Simulation summary

When GeNaO5Sb [Pna2_1, orthorhombic] is calculated with DFT-r2SCAN, the hole mass (along c) is 4.1 m_e and the hole mass (along b) is 49 m_e.
When Bi6CaPd6 [Immm, orthorhombic] is calculated with DFT-r2SCAN, the mean Bader charge (Ca) is 1.37 e, the mean Bader charge (Pd) is -0.38 e and the mean Bader charge (Bi) is 0.15 e.
We ran DFT-r2SCAN on FeIrRuSi [F-43m, cubic] and found that its electrons per atom (filled shells, Si 3p) is 2.9 and its band centre from the Fermi level (filled shells, Si 3p) is -5.82 eV.
When Br6Na2NpTl [R3, rhombohedral] is calculated with r2SCAN+rVV10, the distance to the next valence band of its spin is 0.09 eV and the distance to the valence top of the other spin is 1.38 eV.